DFT results

Pt substituting for Ru (16-fold site) in Cr9Ru4 [R-3m] (1 in 16) was studied in r2SCAN+rVV10, where its DOS near EF (about ±0.4 eV) equals 0.972 states/eV per atom. Sn-site Ge in Ag-Ga-Sn compound AgGaSn2 [No. 123] (12.5% Ge doping) was studied in TM (remark: doubtful), where its DOS near EF (about ±0.4 eV) equals 0.359 states/eV per atom. Within v2-sregTM, Ta-site Nb (next to 5 As, 3 P and 3 Ta) in Ta3MoAs4P4 [No. 8] (1 in every 9 substituted) is found to have a DOS near EF (about ±0.4 eV) of 0.301 states/eV per atom. Within optB88-vdW, ordered Si1.5Ge0.5C [No. 21] is found to have a DOS near EF (about ±0.4 eV) of 0.111 states/eV per atom.